Computed values

| compound | space group | method | result |
|---|---|---|---|
| Sc5Ni4Zn | P4/mmm, No. 123 | r2SCAN | ρλ product along the least favorable axis 9.65 ×10⁻¹⁶ Ω m² |
| K2MnI2Br2 | C2/m, No. 12 | r2SCAN+U+rVV10 shifted to the HSE06 gap | index of refraction at 589 nm approximately perpendicular to the bc-plane 1.87; RI at 589 nm (4° from the c axis) 1.90; refractive index for 589 nm light polarised parallel to the b-axis 1.91 |
| C16H6CoN10 | P2_1/c, No. 14 | r2SCAN+rVV10 shifted to the HSE06 gap | RI at 589 nm (vibration direction 39° from a) 1.58; refractive index for 589 nm light polarised parallel to the b-axis 1.82; RI at 589 nm (14° from the c axis) 1.85 |
| Zr4Rh3Pt | Pm, No. 6 | r2SCAN | bulk modulus B_0 163 GPa |